Calculated properties

## SbGaSe₂Te (space group R3m), sheet, 3 layers
PBE+D3(BJ) results
cleavage energy: 0.51 J/m²

## beta-gallium monoselenide (space group P6₃/mmc), sheet, 3 layers
r2SCAN+D3(BJ) results
cleavage energy: 0.26 J/m²

## Bi2SSeTe (space group R3m), sheet, 2 layers
PBE+D3(BJ) results
cleavage energy: 0.47 J/m²

## Hf₂Se₃S (space group Cm), sheet, 3 layers
PET-OMat-S+D3(BJ) (machine-learned potential) results
cleavage energy: 0.43 J/m²

## InGaSe₂ (space group R3m), sheet, 2 layers
PBE+D3(BJ) results
cleavage energy: 0.32 J/m²

## SnPt₄Se₁₀ (space group C2/m), sheet, 2 layers
PBE+D3(BJ) results
cleavage energy: 0.58 J/m²

## brucite MgH₂O₂, sheet, 2 layers
rev-vdW-DF2 results
cleavage energy: 0.48 J/m²

## Sn₃S₂Se₄ (space group Cm), sheet, 1 layer
PBE+D3(BJ) results
cleavage energy: 0.35 J/m²

## carbon (C) (space group R3̄m), sheet, 1 layer
rVV10 results
cleavage energy: 0.38 J/m²

## In₂TeSe (space group R3m), sheet, 2 layers
r2SCAN+D3(BJ) results
cleavage energy: 0.26 J/m²

## rhombohedral Sb2Se3 (space group R-3m), sheet, 1 layer
PET-MAD-S 1.6+D3(BJ) (machine-learned potential) results
cleavage energy: 0.37 J/m²

## BN (space group P-6m2), sheet, 2 layers
r2SCAN+rVV10 results
cleavage energy: 0.39 J/m²

## 3R-MoSSe (space group R3m), sheet, 1 layer
PET-MAD-S 1.6+D3(BJ) (machine-learned potential) results
cleavage energy: 0.47 J/m²

## mercury(II) sulfate (HgSO₄) (space group Pmn2₁), sheet, 1 layer
r2SCAN+rVV10 results
cleavage energy: 0.80 J/m²

## W2Se3S (space group Cm), sheet, 2 layers
SevenNet-0+D3(BJ) (machine-learned potential) results
cleavage energy: 0.54 J/m²

## SnPtS₂Se₂ (space group Pm), sheet, 1 layer
LDA results
cleavage energy: 0.27 J/m²